- Mo at the Σ11 (113)[1-10] symmetric tilt grain boundary in fcc Cu, one solute atom per 0.85 nm²: RPBE (remark: the same calculation in r2SCAN missed its lab check) energy change on moving the solute from a substitutional site in bulk Cu to the most stable segregation site -0.12 eV